Ti2InC (space group P63/mmc), (11-20) surface, 6.2 Å film by PBEsol → density of states within about 0.2 eV of the Fermi level 0.861 states/eV per atom
ordered Si₀.₅Ge₀.₅O₂ (space group #30) by r²SCAN → energy of mixing from GeO2 and SiO2 in the Pbcn structure 21.18 meV/atom
(11-20)-oriented SrMgCuSb₂ surface (space group #156), 8.9 Å thin film by PBEsol → mean distance to the nearest neighbour 2.751 Å, distance between the film's outermost nuclei 7.218 Å, shortest distance between two atoms 2.608 Å
HfWN2 (space group P-6m2), (11-20) surface, 4.4 Å film by r²SCAN (remark: doubtful: it includes the strain energy of another functional's geometry) → surface energy 2.79 J/m²
Cd2ZnSe2Te (space group P1) by PBEsol → volume 28.0 Å³ per atom
AlB₃N₄ (space group #215) by MACE-MPA-0 (machine-learned potential) → highest zone-centre vibration of the computed cell 977.3 cm⁻¹, energy of mixing from BN and AlN in the F-43m structure 297.0 meV/atom
(11-20)-oriented InGaAlAs₃ surface (space group #156), 6.2 Å thin film by LDA → electron affinity 4.91 eV
Co2Pt3Ni (space group C2/m) by SevenNet-0 (machine-learned potential) → lowest optical phonon at the zone centre (negative if imaginary) 53.31 cm⁻¹